Q: What does r2SCAN+rVV10 give for TaOSCl<sub>7</sub> [Pnma]?
A: The avg. Bader charge (Ta) is 2.64 e, the avg. Bader charge (O) is -1.31 e, the avg. Bader charge (S) is 1.70 e and the avg. Bader charge (Cl) is -0.43 e.

Task: estimate the r2SCAN result for BaCu4S4 [I4/m].
Answer: V<sub>zz</sub>(Ba) 3.46 ×10²¹ V/m², EFG asymmetry parameter η at the Ba site 0.00, absolute value of eQV_zz/h at the barium nucleus 19.8 MHz, frequency of the uppermost Ba NQR line 9.88 MHz, V<sub>zz</sub>(Cu) 2.09 ×10²¹ V/m² and EFG asymmetry parameter η at the Cu site 0.77

Q: What does r2SCAN+rVV10 give for the cesium indium plutonium selenide CsInPuSe<sub>3</sub> [P2<sub>1</sub>/m]?
A: The Pu 5f PDOS per atom integrated over occupied states is 5.2, the E<sub>F</sub>-referenced center of mass of the occupied Pu 5f partial DOS is -1.20 eV, the Se 4p PDOS per atom integrated over occupied states is 4.6 and the E<sub>F</sub>-referenced center of mass of the occupied Se 4p partial DOS is -2.57 eV.

Q: What does r2SCAN give for the calcium scandium oxide CaSc<sub>2</sub>O<sub>4</sub> [Cmcm]?
A: The hole effective mass along c is 0.77 m_e, the b-axis hole mass m<sub>h</sub>,b is 6.0 m_e and the effective hole mass parallel to a is 8.4 m_e.

Q: What does r2SCAN+rVV10 give for Tl2Ce2MnS6 [C2/m]?
A: The magnitude of the Ce spin magnetic moment with spin-orbit coupling is 0.15 μB, the magnitude of the Mn spin magnetic moment with spin-orbit coupling is 4.29 μB and the total spin magnetic moment with spin-orbit coupling is 4.99 μB per formula unit.

Q: What does r2SCAN+rVV10 give for Ba<sub>3</sub>AsP<sub>2</sub> [P-62m]?
A: The Pugh's ductility index (B/G) is 2.25, the speed of longitudinal sound waves is 3.77 km/s, the transverse speed of sound is 1.99 km/s, the average sound velocity is 2.23 km/s, the Debye temperature is 205 K and the minimal lattice thermal conductivity (k<sub>min</sub>) is 0.41 W m-1 K-1.

Q: What does r2SCAN give for Ba<sub>6</sub>W<sub>2</sub>ON<sub>6</sub> [R-3]?
A: The heat of formation is -1.20 eV per atom.

Q: What does r2SCAN+rVV10 give for the thallium cadmium indium bromide TlCdInBr<sub>4</sub> [P2<sub>1</sub>/m]?
A: The atomic volume is 33.5 A^3/atom.

Q: What does r2SCAN+rVV10 give for PdN<sub>2</sub>F<sub>3</sub> [C2/m]?
A: The net spin moment is 0.00 Bohr magnetons per atom.

Q: What does HSE06 give for CaZnPF [P4/nmm]?
A: The calculated E<sub>g</sub> is 2.10 eV.

Q: What does r2SCAN give for ScZrZn<sub>2</sub>Ga<sub>2</sub> intermetallic [P-3m1]?
A: The ε″ (interband, 3 eV) is 14 and the ε″ (interband, 5 eV) is 13.

Task: estimate the r2SCAN+rVV10 result for the calcium lanthanum scandium selenide Ca<sub>2</sub>LaScSe<sub>4</sub> [P2/m].
Answer: first-neighbor distance r(Sc–Se) 2.84 Å, first-neighbor distance r(Ca–Se) 2.86 Å and first-neighbor distance r(La–Se) 2.97 Å

Task: estimate the r2SCAN result for In7Bi [I4/mmm].
Answer: In 5s PDOS per atom integrated over occupied states 1.4, E<sub>F</sub>-referenced center of mass of the occupied In 5s partial DOS -4.50 eV, In 5p PDOS per atom integrated over occupied states 1.7, E<sub>F</sub>-referenced center of mass of the occupied In 5p partial DOS -3.56 eV, Bi 6s PDOS per atom integrated over occupied states 1.8 and E<sub>F</sub>-referenced center of mass of the occupied Bi 6s partial DOS -10.66 eV

Q: What does r2SCAN+U give for the cobalt scandium iridium oxide CoSc<sub>2</sub>IrO<sub>8</sub> [Cmmm]?
A: The heat of formation is -2.08 eV per atom.

Q: What does r2SCAN give for the strontium platinum aluminum silicide SrPtAl<sub>2</sub>Si [I4mm]?
A: The atomic volume is 19.6 A^3/atom.

Task: estimate the r2SCAN result for Mg4In3Sn2 [P-1].
Answer: elastic shear modulus 14.3 GPa, modulus of elasticity 39.0 GPa, Poisson coefficient 0.36, ρ<sub>calc</sub> 5.32 g/cc, bulk modulus 47.0 GPa and Ranganathan–Ostoja-Starzewski anisotropy index 0.36

Q: What does r2SCAN give for HfFeIrAl [F-43m]?
A: The rate of change of the band gap with pressure is 5.2 meV/GPa, the calculated dE_g/d ln V is -1.12 eV, the calculated volume deformation potential of the minimum direct band gap is -1.25 eV and the bulk modulus is 216 GPa.

Task: estimate the r2SCAN result for SrZnSn(PO<sub>4</sub>)<sub>2</sub> [P-1].
Answer: 44 component of the elastic stiffness tensor in Voigt notation 27.1 GPa, 55 component of the elastic stiffness tensor in Voigt notation 28.5 GPa, 66 component of the elastic stiffness tensor in Voigt notation 31.0 GPa, 14 component of the elastic stiffness tensor in Voigt notation -5.8 GPa, 15 component of the elastic stiffness tensor in Voigt notation -24.4 GPa and 16 component of the elastic stiffness tensor in Voigt notation 16.2 GPa

Task: estimate the r2SCAN+rVV10 result for Cs<sub>2</sub>SiS<sub>3</sub> [C2/m].
Answer: rate of change of the band gap with pressure 35.8 meV/GPa, calculated dE_g/d ln V -0.68 eV, calculated volume deformation potential of the minimum direct band gap -1.04 eV and bulk modulus 18.9 GPa

Task: estimate the r2SCAN result for Ti<sub>4</sub>CoRh intermetallic [P4/mmm].
Answer: plasma frequency 3.60 eV, rms electron group velocity at E<sub>F</sub> 3.49 ×10⁵ m/s, bulk resistivity × electron mean free path 13.9 ×10⁻¹⁶ Ω m², lowest plasma frequency ω<sub>p</sub> 2.05 eV, maximum Drude plasma frequency 4.16 eV and resistivity scaling figure of merit ρλ for the best axis 10.4 ×10⁻¹⁶ Ω m²

Q: What does r2SCAN give for ScV2 [I4/mmm]?
A: The DOS(E<sub>F</sub>) is 1.27 per eV per atom.

Task: estimate the HSE06 result for Mg<sub>5</sub>SnO<sub>4</sub>(BO<sub>3</sub>)<sub>2</sub> [C2/m].
Answer: calculated E<sub>g</sub> 5.91 eV

Task: estimate the r2SCAN result for the strontium gallium germanide Sr<sub>3</sub>GaGe<sub>3</sub> [C2/m].
Answer: heat of formation -0.63 eV per atom

Task: estimate the r2SCAN result for the barium rhodium platinum antimonide Ba<sub>2</sub>RhPt<sub>3</sub>Sb<sub>4</sub> [P-4m2].
Answer: ρ × λ (worst axis) 70.7 ×10⁻¹⁶ Ω m²